Formula & Symmetry & Theory & Result \\
\hline
Sc$_{3}$GeAs$_{2}$ & Immm, no. 71 & r2SCAN & spin polarisation of the current, negative for the minority spin 0.00 %; lowest plasma frequency of any direction 3.22 eV; highest plasma frequency of any direction 4.30 eV; resistivity times mean free path 21.4 10⁻¹⁶ Ω m²; resistivity times mean free path, along the best axis 16.8 10⁻¹⁶ Ω m²; resistivity times mean free path, along the worst axis 29.0 10⁻¹⁶ Ω m² \\
Ti3SnO8 & P2 & r2SCANh & net moment 0.00 μB/atom \\